PBEsol+DMFT gives RuSc4Mg3 (P4/mmm, tetragonal) a largest paramagnetic-state d-shell local moment at long times of 0.000 μB, a maximum instantaneous local moment of a d shell of 1.438 μB and a quasiparticle mass enhancement 1/Z of 1.004.

optB88-vdW predicts that NbHfAs (P4/nmm, tetragonal) has a calculated VBM–CBM gap of 0.00 eV.

rVV10 predicts that InSbGeTe4 (R3m, rhombohedral) (biaxially strained by +2% in the (0001) plane, cell otherwise fixed) has a min. optical phonon freq. at Γ (imag. as negative) of -45.48 cm^-1.

HSE06 hybrid DFT gives SnInPdMg (P3m1, trigonal) (remark: without LO-TO splitting) a top zone-centre optical mode of 226 cm^-1.